Calculated properties

## tetragonal Al₃Ru₂ (I4/mmm), Hf_Ru defect, element-rich limits at μ_i = μ_i(pure element) or where a vacancy formation energy reaches zero, other compounds neglected
optB86b-vdW on r2SCAN geometries results
remark: not checked against measurements
heat of solution of bulk hafnium at the Ru-rich limit: 1.38 eV
heat of solution of bulk hafnium at the Al-rich limit: -0.29 eV

## gaseous AuF2, name: gold difluoride
binary-encounter-Bethe (BEB) theory on G0W0 levels//ωB97X-D3(BJ) results
remark: not checked against measurements
peak electron-impact total ionization cross section (TICS): 8.01 Å²
electron impact energy at maximum σ_ion: 101 eV

## 2H-WSe2 (P63/mmc), N on Se's site next to P on Se's site, 2H polytype, at the measured lattice, charge 0, C1 symmetry, local vibrational mode: the 2nd highest of 7
DFT (r2SCAN) results
harm. freq.: 598 cm-1
harmonic frequency ω with nitrogen-15 substituted for the defect's nitrogen-14 atom: 579 cm-1

## bare (111)-oriented palladium surface, Cl atom (in Cl4W; bonded to W) of the adsorbed product of the step WCl5 → WCl4* + Cl*, adsorbate coverage of 0.95 per nm²
r2SCAN+rVV10 results
remark: the product may have lower forms
interatomic distance between bonded Cl and W atoms: 2.30 Å
height above the topmost non-hydrogen atom of the adsorbate-free surface: 2.9 Å

## low-density amorphous SiO₂, reaction Si-O + HCl → Si-Cl + H-O of one molecule with one Si-O bond, transition-state structure at one low-product-energy Si–O bond of 1.64 Å, attacked Si with 4 O neighbours, leaving O with 2 Si neighbours, bond angle 134° to it at the leaving O
r2SCAN+rVV10 results
remark: the glass is a bond-switching model
Bader atomic charge Q of the attacked silicon centre: 3.22 e
Bader charge q(O) of the leaving atom: -1.54 e
AIM charge on the chlorine atom from the reactant molecule: -0.72 e
AIM charge on the hydrogen atom being transferred: 0.66 e

## wurtzite Zn₀.₆₇Mg₀.₃₃O doped with Al (8.33% of cation sites), charge-compensated by cation vacancies (4.17% of cation sites), zero external stress, random alloy modelled by one Zn₂₆Mg₁₆Al₄O₄₈ SQS
HSE06 on r2SCAN+rVV10 geometries results
remark: this method missed its lab check
calculated band gap (counting any defect levels): 2.88 eV

## ZnTe (F-43m) with Sb on 3.12% of the Te sites (5.6×10²⁰ cm⁻³), periodic array of neutral dopants, at the undoped r2SCAN+rVV10 lattice, no spin-orbit coupling
TASK on r2SCAN geometries results
remark: not checked against measurements
free-hole density normalized to the dopant density (p/N_dop): 1

## bare (111)-oriented platinum surface, surface Pt atom (bonded to H and 9 Pt, and to Si of the adsorbate; 0.2 Å above the adsorbate-free surface's top heavy atom) beside reacted SiH(NMe2)3 (split into C6H18N3Si (on Pt) and H (on Pt)), adsorbate coverage of 0.94 per nm²
RPBE ΔSCF on r2SCAN+rVV10 geometries results
remark: its lab check passed, but had no case like this; other products may be lower
Pt 4f7/2 binding energy (referenced to the Fermi level, calibrated to one measured line): 71.69 eV
XPS chemical shift of Pt 4f7/2 from the substrate component: 0.62 eV

## Ge (Fd-3m) with Cd on 1.56% of the Ge sites (6.8×10²⁰ cm⁻³), periodic array of neutral dopants, at the undoped r2SCAN lattice, site symmetry -43m
DFT (r2SCAN) results
remark: not checked against measurements
mean Cd nearest-neighbour bond length: 2.541 Å
displacement of the Cd atom from its ideal lattice site: 0.00 Å
average nearest-neighbor distance of the replaced atom in the undoped crystal: 2.458 Å

## bare W(110) facet, reaction OH* → O* + H* (ligand's decomposition on a metal; following H2O → OH* + H), periodic surface cell, 1.13 nm²
RPBE//r2SCAN+rVV10 results
remark: not checked against measurements
Δ_rE: -1.21 eV

## wurtzite-structure GaN containing 4.17 at.% beryllium and 4.17 at.% silicon relative to total cations, zero external stress, random alloy modelled by one Ga₄₄Be₂Si₂N₄₈ SQS
r2SCAN+rVV10 results
remark: this method missed its lab check
ε_∞,⊥: 5.29
ε_∞ parallel to c: 5.45

## N diffusion along the Σ13 (31-40)[0001] symmetric tilt grain boundary in hcp Ru
DFT-PBEsol results
remark: the same calculation in r2SCAN missed its lab check
segregation energy referenced to the solute's lowest-energy site in bulk Ru (negative values favor segregation): -1.58 eV